Computed values

## amorphous Ga-Zn oxide (Ga:Zn = 2:1), Ga atom (neighbours O at 1.87, 1.88, 1.99 and 2.00 Å; H at 1.63 Å; nearest metal Ga at 2.89 Å; 1.63 Å from the defect) at an O vacancy holding one H (charge -1; as H on metal; the missing O was bonded to 2 Ga and 1 Zn; nearest metals Zn at 1.8 Å, Ga at 1.8 Å, Ga at 2.4 Å, Ga at 3.0 Å and Ga at 3.2 Å)
HSE06 ΔSCF on r2SCAN geometries results
remark: not checked against measurements; a learned potential made the glass; it may ionize in a larger cell; metals trap two of the electrons; without the cell's charged background, about 0.2 eV higher per unit of positive charge
XPS chemical shift ΔE_b of the Ga 2p level relative to its mean in the defect-free film: -0.18 eV

## gaseous ScCl3(PH3), name: trichloro(phosphine)scandium
binary-encounter-Bethe (BEB) theory on G0W0 levels//ωB97X-D3(BJ) results
remark: not checked against measurements
maximum total EI cross section: 18.7 Å²
energy of the electron-impact ionisation cross-section maximum: 66 eV

## wurtzite aluminium nitride, Ag at the Al position, charge +1, spin 3/2, about C3v symmetry, nucleus: Ag with 4 N at 2.12 to 2.13 Å, part of the defect and with the most spin
r2SCAN on HSE06 geometries results
N↑ − N↓ in the atom's Voronoi cell: 0.581 electrons

## cubic gallium(III) arsenide, Se-N pair (Se_As–N_As), charge +1, Cs symmetry
RPBE at r2SCAN's lattice results
average N–Ga bond length (4 bonds of the defect N, 64-site supercell, single k-point): 2.079 Å

## near-interface hydrogen interstitial in a-Al₂O₃/bixbyite-In₂O₃(001), 2.1 Å into the bixbyite In2O3 from interface 1, bonded to 1 O at charge +1, bonded to 1 In at charge -1, Fermi level at the VBM of bixbyite In2O3, against H2 molecules
r²SCAN results
remark: one site in one model; not checked against measurements
formation energy (q = 0): 2.39 eV

## the reaction hfac* + N2H4* → Hhfac* + NH2NH* on Rh(100), Hhfac: hexafluoroacetylacetone (enol), hfac: hexafluoroacetylacetonate
harmonic transition-state theory on RPBE//rev-vdW-DF2 results
common logarithm of the rate constant of the back reaction in s⁻¹ per site, at 300 °C and unit coverages: 8.9

## amorphous InGaZnO4 of low density (5.24 g/cm³), O atom (of those within 4 Å) whose 1s level changes most at an O vacancy holding one H (charge -1; with two electrons trapped on metals)
LAK ΔSCF on r2SCAN geometries results
remark: not checked against measurements; a learned potential made the glass; without the cell's charged background, about 0.2 eV higher per unit of positive charge; some sites may ionize in a larger cell; some sites include a lasting rearrangement of the glass; most sites are probably less stable than at charge +1
ΔE_B(O 1s) relative to the O average in the defect-free film (mean of 30 sites): -0.23 eV
lowest O 1s core-level shift among 30 sites, relative to the mean O 1s binding energy of the defect-free film: -1.03 eV
E_b(O 1s, highest of 30 sites) − E_b(O 1s, defect-free film mean): 0.79 eV
O 1s XPS binding energy shift from the oxygen average of the defect-free film, mean of the 3 sites coordinated to 1 Ga and 2 Zn: 0.11 eV
O 1s XPS binding energy shift from the oxygen average of the defect-free film, mean of the 4 sites coordinated to 2 In and 1 Ga: -0.13 eV

## MgZnO₂:Si (space group Pmc2₁) with Si substituting 12.5% of Zn, [Si_Zn] = 2.6×10²¹ cm⁻³, ordered alloy, periodic array of neutral dopants, at the undoped r2SCAN lattice, site symmetry m, no spin-orbit coupling
TASK on r2SCAN geometries results
remark: not checked against measurements; the host is distorted throughout the cell
computed eigenvalue gap between occupied and empty bands of the doped system on the k-mesh used: 2.355 eV